Simulation summary

| Compound | Space group | Method | Average volume per atom [Å^3/atom] |
|---|---|---|---|
| FeSbI | Pmn2_1, #31 | PBEsol+U | 21.5 |